Computed values

Task: estimate the r2SCAN+rVV10 result for SiCl4 on fluorinated cubic bixbyite In2O3(111) at 10.1 F nm⁻² (non-dissociative adsorption, θ = 0.56 nm⁻²) (remark: one of several forms of this termination; at best metastable, as a reacted form is lower in r2SCAN+rVV10; a bond of the surface opens).
Answer: net charge of the adsorbed species by Bader partitioning 0.20 e and E_vac(after adsorption) − E_vac(before adsorption) -0.03 eV

Q: What does r2SCAN+rVV10 give for a C atom (in a molecule with no bond to the surface; bonded to 2 H, C and I) of intact adsorbed EtI on amorphous SiO2 with a surface OH density of 4.1 nm⁻² (adsorbate coverage of 0.69 per nm²) (remark: one small patch, and a learned potential made the glass; the surface is metastable, as it has a lower form)?
A: The C-H bond distance is 1.09 angstrom, the d(C–C) is 1.50 angstrom, the C-I bond distance is 2.19 angstrom and the vertical offset Δz from the highest non-H atom of the pre-adsorption surface is -1.3 angstrom.

Q: What does HISS give for N on O's site in amorphous InGaZnO4 of low density (5.53 g/cm³) (at an O site originally bonded to Ga at 1.86 Å, Zn at 1.94 Å, In at 2.32 Å, In at 2.40 Å, Fermi level at the conduction band minimum, against ½N2 and ½O2) (remark: a learned potential made the glass; not checked against measurements, and a related check on crystals missed; a single hole may be bound too weakly; one site in one model)?
A: The formation energy in charge state 0 is 5.05 eV.

Q: What does rev-vdW-DF2 give for an ordered monolayer of the phosphonic acid C18H39O3P (R-PO(OH)2 → RPO3H* + H*, R = octadecyl, H* on a surface anion) on bare rutile SnO2(110) (remark: not checked against measurements; sensitive to the slab's thickness; a small difference, which magnifies errors; at one density or more, a proton has passed between the heads, so the equation gives their average form; at one density or more, protons moved, so the layer isn't quite the equation's product)?
A: The ΔE per added molecule (2.33 → 3.11 molecules/nm², ΔE < 0 favorable) is -3.5 eV.